crystal	case	theory	remark	result
wurtzite Al<sub>0.75</sub>Sc<sub>0.25</sub>N doped with 8.33% Lu on the cation sites	zero stress, one Al<sub>32</sub>Sc<sub>12</sub>Lu<sub>4</sub>N<sub>48</sub> special quasirandom structure (SQS)	DFT (PBEsol)	the same calculation in r2SCAN+rVV10 missed its lab check	electromechanical coupling factor kt² 21.0 %
atomic I adsorbed on N-terminated ε-TaN(10-11)	-	detailed balance with unit sticking on rev-vdW-DF2	this method missed its lab check on binding energies	log10 k<sub>des</sub>(200 °C) in s⁻¹ -26.1; log10 k<sub>des</sub>(300 °C) in s⁻¹ -19.1; log10 k<sub>des</sub>(400 °C) in s⁻¹ -14.2
Zn(iPr-amd)(C2H5) adsorbed on Co(0001)	iPr-amd: N,N'-diisopropylacetamidinate	optB88-vdW//rev-vdW-DF2	the same calculation in rev-vdW-DF2 missed its lab check on binding energies	harmonic ΔG<sub>ads</sub> at 200 °C, 10 Pa -0.76 eV; harmonic ΔG<sub>ads</sub> at 300 °C, 10 Pa -0.42 eV; harmonic ΔG<sub>ads</sub> at 400 °C, 10 Pa -0.09 eV
gaseous CHFI⁻	singlet, anion of: fluoroiodomethyl radical	ωB97X-D3(BJ)	-	C–H distance 1.113 Å; C–F distance 1.411 Å; C–I distance 2.397 Å; bond angle ∠(F–C–H) 101 deg; bond angle ∠(F–C–I) 103 deg; bond angle ∠(H–C–I) 91 deg
a-Al<sub>2</sub>O<sub>3</sub> with an OH site density of 7.2 sites/nm²	reaction OH* + benzotriazole → C6H4N3* + H2O, 1.11 nm² surface unit cell	r²SCAN+rVV10	one patch of a glass that a learned potential made; other bonds change too; the slab has a lower form	d(Al–N) of the new bond in the product 2.13 Å
Si-terminated HfSi(210) (unit cell with b < c < a) with an adsorbed layer of SiCl	1.07 nm² surface supercell	optB88-vdW//rev-vdW-DF2	not checked against measurements; at best metastable in rev-vdW-DF2; lies above a mixture of thinner and denser layers in rev-vdW-DF2	Ē_f per adsorbate (θ = 7.5 nm⁻², zero of energy: SiH<sub>4</sub>(g), HCl(g), H<sub>2</sub>(g)) -1.18 eV
tetragonal (P42/nmc) ZrO2 with Al on 6.25% of the cation sites and F on 3.12% of the anion sites	stress-free, one quasi-random Zr30Al2O62F2 cell	DFT (r2SCAN)	the same calculation in r2SCAN+rVV10 missed its lab check	mean static dielectric constant at fixed strain 42.4; lowest eigenvalue of the clamped static dielectric tensor 19.0; ε<sub>2</sub>^S (static, ε<sub>1</sub>^S ≤ ε<sub>2</sub>^S ≤ ε<sub>3</sub>^S, principal values) 52.5; largest principal static relative permittivity ε^S 55.9
N<sub>2</sub>O adsorbate on clean α-quartz SiO<sub>2</sub>(0001), siloxane-terminated	adsorbed as the whole molecule, 0.70 per square nanometre	r²SCAN+rVV10	-	net charge of the adsorbed species by Bader partitioning -0.01 e; vacuum-level change caused by the adsorbate 0.00 eV
IrF adsorbed on Si-terminated IrSi(011) (axes b < a < c)	-	rev-vdW-DF2	-	net charge of the adsorbed species by Bader analysis -0.96 e; work function change upon adsorption at one adsorbate per 1.57 nm² 0.34 eV; largest harmonic frequency of the adsorbed species 552 1/cm
filled Re3B-type NPV<sub>3</sub>	single-crystalline, specularity parameter p = 0, average over crystal orientations	r²SCAN + a Boltzmann size-effect model	not checked against measurements; its bulk resistivity comes from a calculation that missed its lab check; the mean free path is too short for Boltzmann transport to be reliable	square-wire resistivity at 295 K and 5 nm linewidth 91.9 μΩ-cm; square-wire resistivity at 295 K and 10 nm linewidth 79.2 μΩ-cm; square-wire resistivity at 295 K and 20 nm linewidth 73.3 μΩ-cm; square-wire resistivity at 295 K and 50 nm linewidth 69.9 μΩ-cm
O-vacancy defect in a-In-Ga-Zn-O of metal composition In:Ga:Zn = 10:1:1 (atomic)	177-atom model no. 5	HISS + transition-state theory with r²SCAN prefactors	a learned potential made the glass; not checked against measurements	log₁₀(D / cm² s⁻¹) in charge state +2 at 100 °C -19.8; log₁₀(D / cm² s⁻¹) in charge state +2 at 200 °C -15.8; log₁₀(D / cm² s⁻¹) in charge state +2 at 300 °C -13.3; log₁₀(D / cm² s⁻¹) in charge state +2 at 400 °C -11.6
clean C54 TiSi<sub>2</sub>(001) surface	surface Ti atom (bonded to 8 Si, and to 2 N of the adsorbate; 1.8 Å below the adsorbate-free surface's top heavy atom) beside intact adsorbed N2, surface concentration Γ = 0.64 nm⁻²	r²SCAN ΔSCF on r²SCAN+rVV10 geometries	its lab check passed, but had no case like this; the thin slab distorts; the surface is metastable, as it has a lower form; a bond of the surface opens	Ti 2p3/2 binding energy shift relative to the substrate peak 0.83 eV; Ti 2p3/2 initial-state shift vs. the substrate line 1.03 eV; final-state term of ΔE<sub>B</sub>(Ti 2p3/2) relative to the substrate peak -0.20 eV